At the HSE06 on r2SCAN geometries level, an O atom (bonded to 1 In and 3 Ga; to 1 In and 2 Ga without the defect; 2.88 Å from the defect) at interstitial H (charge -1; as a hydroxyl; nearest metals In at 2.3 Å, Ga at 2.5 Å, In at 2.5 Å, Ga at 2.8 Å and Zn at 3.0 Å) in InGaZnO4 (amorphous, quench rate = 3 K/ps) (remark: such values missed their lab check; a learned potential made the glass; metals trap two of the electrons, and in HSE06 such forms are almost never as stable as charge +1) shows a ¹⁷O quadrupole coupling constant (C_Q) of 1.81 MHz. According to r2SCAN, C on Si's site next to interstitial K in α-quartz SiO2 (P3221) (charge 0, C1 symmetry, local vibrational mode: the highest of 3, mainly a stretch of O-C) has a fraction of the mode's kinetic energy on one O atom 1.32 Å from the defect C atom of 0.44, a fraction of the mode's kinetic energy localized on the defect's C atom of 0.42 and a tilt of the defect C atom's oscillation direction away from the c-axis of 79 deg.